Q: What does r²SCAN+rVV10 give for the (0001) surface plane of Ge₂As₂S₆ClF (space group P3)?
A: The depth of the conduction band minimum below the vacuum level in semilocal DFT is 3.77 eV and the VBM depth below vacuum (semi-local functional) is 6.40 eV.

Q: What does DFT-r2SCAN give for Bi₃GeVMoO₁₂ (space group P1)?
A: The volume per atom is 13.4 Å³/atom.

Q: What does r²SCAN+rVV10 give for K₂Zn₃Bi₃ (space group P6₃/mcm)?
A: The theoretical E_g is 0.00 eV.

Task: estimate the r²SCAN+rVV10 result for Rh₂Ge₃Te₂Se (space group P1̄).
Answer: magnetic moment 0.00 μB per atom